Computed values

1. Ca3MgTe2Se2 (Pmm2): r2SCAN mean atomic volume 27.7 Å³/atom
2. cesium iridium silicide (CsIr$_2$Si$_2$) (No. 139): r2SCAN mass density 7.85 g cm⁻³, energy relative to competing phases 81 meV/atom, cohesive energy E$_c$ 5.34 eV per atom, DOS at E$_F$ 0.49 per eV per atom
3. Li2Hg (P6/mmm): r2SCAN mean atomic volume 17.1 Å³/atom
4. thallic sulfide (Tl$_2$S$_3$) (No. 156): r2SCAN computed minimum vertical gap between the valence and conduction bands 0.44 eV, bandgap calculated with spin–orbit coupling (SOC) 0.36 eV
5. molybdenum nickel zinc nitride (Mo$_6$NiZn$_3$N$_2$) (No. 1): r2SCAN mass density 9.27 g cm⁻³, cohesive energy E$_c$ 4.54 eV per atom, DOS at E$_F$ 0.514 per eV per atom
6. Sr$_{11}$P$_6$O$_2$ (No. 5): G₀W₀@r²SCAN (with r²SCAN's spin-orbit coupling added) computed direct QP gap (G₀W₀+SOC) 2.18 eV, smallest vertical gap minus band gap by single-shot GW including spin-orbit effects 0.00 eV
7. strontium calcium vanadium oxide (Sr$_2$Ca$_3$V$_3$O$_{13}$) (No. 2): r²SCAN+rVV10 enthalpy of formation -3.10 eV per atom
8. LiSr2Mg2AlN4 (P21/m): r2SCAN enthalpy of formation -0.99 eV per atom
9. LiSr$_8$Co$_{14}$RuO$_{32}$ (No. 6): r²SCAN+U shear elastic modulus 81 GPa, elastic modulus (E) 208 GPa
10. TaZnGaAl (Pmmm): r2SCAN total magnetic moment per atom 0.00 μB per atom
11. indium oxyfluoride (InOF) (No. 59): rev-vdW-DF2 mass density 6.25 g cm⁻³, energy relative to competing phases 59 meV/atom [experiment: InOF (Fddd): density 6.6 g/cm³]
12. ordered Cd$_{0.25}$Zn$_{0.75}$O(100) slab (No. 31): r²SCAN+rVV10 (remark: from the mean of two faces 0.7 eV apart) ionization potential (semilocal DFT) 6.08 eV, χ (semilocal DFT) 5.34 eV
13. Al$_2$TeO$_6$ (No. 62): r2SCAN shear elastic modulus 133 GPa, elastic modulus (E) 327 GPa
14. intermetallic Ta$_3$Co$_2$Ga$_2$ (No. 139): r2SCAN computed band-gap energy 0.00 eV
15. Nb2O5 (C2): r2SCAN ion-clamped dielectric constant (r²SCAN) 4.76
16. Nb$_6$I$_{13}$F (No. 41): HSE06 computed minimum vertical gap between the valence and conduction bands 0.99 eV, bandgap calculated with spin–orbit coupling (SOC) 0.99 eV
17. sodium bismuth sulfide (Na$_5$Bi$_4$S$_9$) (No. 139): r²SCAN+rVV10 mean atomic volume 22.9 Å³/atom
18. Bi$_3$AlTi$_5$ (P6$_3$/mcm, No. 193): r2SCAN total magnetic moment per atom 0.00 μB per atom
19. gadolinium orthoarsenate (GdAsO$_4$) (No. 125): r2SCAN enthalpy of formation -2.52 eV per atom
20. ZnFe$_2$(SeO$_4$)$_4$ (No. 2): r²SCAN+U shear elastic modulus 15 GPa, elastic modulus (E) 39 GPa
21. Au2Ti5N4 (R-3m): r2SCAN total magnetic moment per atom 0.00 μB per atom
22. ZnCd$_3$Ti$_4$B$_7$ (P$\bar{3}$m1, No. 164): r2SCAN mass density 6.22 g cm⁻³, energy relative to competing phases 28 meV/atom, cohesive energy E$_c$ 5.23 eV per atom, DOS at E$_F$ 0.19 per eV per atom
23. yttrium hafnium fluoride (YHfF$_7$) (No. 4): DD-r²SCANH with spin-orbit coupling DD-r²SCANH E$_g$(min. direct) − E$_g$(fundamental) 0.02 eV
24. MgPt2Si (P63/mmc), (11-21) surface: r2SCAN γ$_{surf}$ 1.46 J/m2